Computed values

Task: estimate the DFT-r2SCAN result for tetragonal yttrium pyrogermanate (Y2Ge2O7) (P4_32_12).
Answer: static permittivity 10.8

Task: estimate the DFT-PBEsol result for rhombohedral zinc metasilicate (ZnSiO3) (R32).
Answer: static permittivity 17.2

Q: What does DFT-PBEsol give for monoclinic HgBi2O4 (C2/m)?
A: The static permittivity is 20.7.

Q: What does DFT-PBEsol give for tetragonal Hf3ZrO8 (P-4m2) (under biaxial strain of -3% in the (110) plane) (remark: doubtful)?
A: The static permittivity is 33.0.

Task: estimate the DFT-PBEsol result for SbGaO2Se (P4mm).
Answer: static permittivity 76.0

Task: estimate the DFT-PBEsol result for rhombohedral AgF2H (R-3m) (under biaxial strain of +2% in the (0001) plane).
Answer: static permittivity 7.3

Q: What does DFT-PBEsol give for orthorhombic Ti2N2S (Cmc2_1) (uniaxially strained by -2% along [001])?
A: The static permittivity is 15.3.

Task: estimate the DFT-PBEsol result for orthorhombic HfSn3O8 (Cmmm).
Answer: static permittivity 14.5